## Sr2Se3 (space group I41md)
DFT (LDA) results
volume: 26 A^3/atom